phase II Cl5P / r2SCAN+rVV10 / mean atoms-in-molecules (AIM) basin volume for P 6.4 Å³ / mean atoms-in-molecules (AIM) basin volume for Cl 29.1 Å³